DFT results

With DFT (r2SCAN), we obtain for osmium impurity atoms dissolved in titanium monosilicide [Pnma] (element-rich limits at μ_i = μ_i(pure element) or where a vacancy formation energy reaches zero, other compounds neglected) (remark: not checked against measurements) an activation energy for interstitial diffusion at equilibrium under Ti-rich conditions, referenced to the most stable site of 5.62 eV and an activation energy for interstitial diffusion at equilibrium under Si-rich conditions, referenced to the most stable site of 5.18 eV.